Calculated properties

## InGaZnO<sub>4</sub> in a low-density amorphous state at 4.75 g/cm³, Ga atom (bonded to 4 O; 3.86 Å from the defect) at interstitial H (charge -1; as a hydroxyl; nearest metals Ga at 2.4 Å, Ga at 2.5 Å, Zn at 2.5 Å, Zn at 3.2 Å and In at 3.4 Å)
HSE06 on r²SCAN geometries results
remark: such values missed their lab check; a learned potential made the glass; metals trap two of the electrons, and in HSE06 such forms are almost never as stable as charge +1; includes a lasting rearrangement of the glass
⁷¹Ga NMR quadrupolar coupling parameter C_Q: 27.9 MHz